Computed values

When the (102) surface of CaMnSb2 in P4/nmm is calculated with r²SCAN, the ionization energy is 3.88 eV.